Calculated properties

- tetragonal O8PbSrW2 (I-4): DFT (PBEsol) volume 14.7 Å³/atom
- RbCuF6 (R-3m): DFT (PBEsol) elastic Debye temperature 141.6 K